Calculated properties

HSE06 hybrid DFT predicts that Ni2MgTeO6 (space group P21/c, #14) has a calculated band gap of 4.04 eV.
r2SCAN meta-GGA predicts that Sr2Cu(SeO3)2Cl2 (space group P21/c) has a calculated band gap of 1.50 eV.
r2SCAN+U predicts that CaV2O(PO4)2 (space group Pnma) has a calculated band gap of 0.92 eV.
Experiment gives KCaF3 (Pnma) a band gap of 10.86 eV. HSE06 hybrid DFT gives orthorhombic potassium calcium fluoride (space group Pnma, #62) a calculated band gap of 8.97 eV.
r2SCAN meta-GGA gives HgCdGeO4 (space group Cmcm) a calculated band gap of 1.24 eV.
r2SCAN+U predicts that CaFe4(PO4)4 (space group P-1) has a calculated band gap of 1.08 eV.
HSE06 hybrid DFT gives TlRbCsSb (space group Imm2, #44) a calculated band gap of 0.31 eV.
HSE06 hybrid DFT predicts that ZrAg3TlTe4 (space group P-43m, #215) has a calculated band gap of 2.23 eV.
r2SCAN+U predicts that LiTiF4 (space group Cmmm) has a calculated band gap of 2.40 eV.
HSE06 hybrid DFT predicts that Cm2WN4 (space group Fddd) has a calculated band gap of 1.94 eV.
HSE06 hybrid DFT gives Ti2GeO6 (space group P42/mnm, #136) a calculated band gap of 2.98 eV.
HSE06 hybrid DFT gives SnMnSr2Cl8 (space group P2/m, #10) a calculated band gap of 4.08 eV.
HSE06 hybrid DFT gives MgCeKBr6 (space group P-31c, #163) a calculated band gap of 4.81 eV.
HSE06 hybrid DFT predicts that V4Cr2S9 (space group C2/c, #15) has a calculated band gap of 0.43 eV.
r2SCAN+rVV10 gives InBi3Te6 (space group Cmc21, #36) a calculated band gap of 0.54 eV.
r2SCAN meta-GGA predicts that BiHf4As2P (space group P-6m2, #187) has a calculated band gap of 0.00 eV.
HSE06 hybrid DFT gives tetraarsenic triselenide (As4Se3) (space group R-3m, #166) a calculated band gap of 0.00 eV.
HSE06 hybrid DFT gives LaYSe3 (space group Pnma) a calculated band gap of 1.19 eV.
r2SCAN meta-GGA gives ScBeRbO3 (space group P21/m, #11) a calculated band gap of 4.82 eV.
HSE06 hybrid DFT gives MgBiO3 (space group Pnma, #62) a calculated band gap of 0.00 eV.
HSE06 hybrid DFT predicts that SrAg2Se2 (space group R-3m) has a calculated band gap of 0.82 eV.
r2SCAN meta-GGA predicts that Ga3Pt4MgY2 (space group P-4m2, #115) has a calculated band gap of 0.00 eV.
HSE06 hybrid DFT predicts that GdKSiSe4 (space group P21, #4) has a calculated band gap of 3.07 eV.
HSE06 hybrid DFT gives K2Co3Se4 (space group Fmmm) a calculated band gap of 1.91 eV.
HSE06 hybrid DFT gives ErCaRbBr6 (space group P-31c, #163) (remark: 4f levels left out) a calculated band gap of 5.99 eV.
r2SCAN meta-GGA predicts that AlAu6Cu (space group I4/mmm, #139) has a calculated band gap of 0.00 eV.
HSE06 hybrid DFT gives URb2GeTe4 (space group P2/m, #10) a calculated band gap of 1.52 eV.
r2SCAN meta-GGA predicts that 2H-LiTaS2 (space group P63/mmc) has a calculated band gap of 0.86 eV.
r2SCAN meta-GGA predicts that Sn3CuPd4Sr2 (space group P-4m2, #115) has a calculated band gap of 0.00 eV.
HSE06 hybrid DFT gives MgGaTiO4 (space group P4122) a calculated band gap of 2.50 eV.
HSE06 hybrid DFT gives KPbIF2 (space group Cmcm) a calculated band gap of 4.15 eV.
HSE06 hybrid DFT predicts that Sr6RuIr2O12 (space group C2/m) has a calculated band gap of 0.00 eV.